First-principles data

* Ca2 Cu1 Pt1 (P2_1/m), neutral Cu vacancy (V_{Cu}): DFT (r2SCAN) vacancy-induced change in total magnetic moment 0.00 μB